Calculated properties

At the DFT-r2SCAN level, V5Zn in Cmmm shows a real dielectric function ε_1(633 nm) of 0.43 and an ε″(633 nm) of 21.
At the DFT-r2SCAN level, Nb10Si6B in P-31m shows a real dielectric function ε_1(633 nm) of 0.93 and an ε″(633 nm) of 24.
At the DFT-r2SCAN level, AgSr4 in Pm-3m shows a real dielectric function ε_1(633 nm) of -8.8 and an ε″(633 nm) of 6.1.
According to DFT-r2SCAN, AgAl2Ga8 in P4/mmm has a real dielectric function ε_1(633 nm) of -55 and an ε″(633 nm) of 29.
According to DFT-r2SCAN, B3VW in Cmcm has a real dielectric function ε_1(633 nm) of -8.7 and an ε″(633 nm) of 22.
According to DFT-r2SCAN, Ca5Ga2Ge5 in C2/m has a real dielectric function ε_1(633 nm) of 6.2 and an ε″(633 nm) of 21.
According to DFT-r2SCAN, Fe (iron) in P63/mmc has a real dielectric function ε_1(633 nm) of -3.5 and an ε″(633 nm) of 17.
At the r2SCAN+rVV10 level, Ag2Br7Cs3 in I4/mmm shows a real dielectric function ε_1(633 nm) of 0.40 and an ε″(633 nm) of 1.2.
According to DFT-r2SCAN, NiSbY2 in Amm2 has a real dielectric function ε_1(633 nm) of 3.8 and an ε″(633 nm) of 17.
At the DFT-r2SCAN level, Cu5Zn3 in Cmmm shows a real dielectric function ε_1(633 nm) of -15 and an ε″(633 nm) of 2.2.
According to DFT-r2SCAN, Ga2La6Pt in P-62m has a real dielectric function ε_1(633 nm) of -7.2 and an ε″(633 nm) of 20.
At the DFT-r2SCAN level, C2GaInMn4 in P-6m2 shows a real dielectric function ε_1(633 nm) of 6.2 and an ε″(633 nm) of 25.